Calculated properties

Formula, Case, Method, Remark, ΔE_B(Co 2p3/2) relative to the substrate line [eV], Initial-state component of the Co 2p3/2 binding energy shift with respect to the substrate line [eV], Final-state contribution to the Co 2p3/2 core-level shift relative to the substrate peak [eV]
bare Co(0001), "surface Co atom (bonded to 9 Co, and to O of the adsorbate; 0.1 Å above the adsorbate-free surface's top heavy atom; one of 2 alike) beside intact adsorbed acetic acid, coverage 1.19 per nm²", r²SCAN ΔSCF on r²SCAN+rVV10 geometries, about the mean of a spin-split line, -0.16, -0.20, 0.04
"bare CoSi2(111), ending in a Si-Co-Si trilayer", "surface Co atom (bonded to 7 Si, and to P of the adsorbate; 0.4 Å below the adsorbate-free surface's top heavy atom) beside intact adsorbed PH3, coverage 0.91 per nm²", r²SCAN ΔSCF on r²SCAN+rVV10 geometries, "its lab check passed, but had no case like this", 0.06, 0.19, -0.13